First-principles data

compound; system; functional; remark; d_min(Ru–Ru) [angstrom]; largest bonded Ru–Ru distance [angstrom]; Ru–O bond length to the adsorbate [angstrom]; Ru–C bond length to the adsorbate [angstrom]
Ru(0001)-p(2×2)-O (θ = 1/4, hcp sites); "surface Ru atom (bonded to 9 Ru, and to O and C of the adsorbate; 1.2 Å below the adsorbate-free surface's top heavy atom; one of 2 alike) beside the adsorbed product of the step Ru(dmbd)(CO)3 → C9H9O3Ru* + H* (Ru(dmbd)(CO)3 dissociates at a C-H bond of one of the diene's methyls; dmbd = 2,3-dimethylbutadiene), coverage 0.99 × 10¹⁴ cm⁻²"; r²SCAN+rVV10; the product may have lower forms; 2.56; 2.75; 2.15; 2.19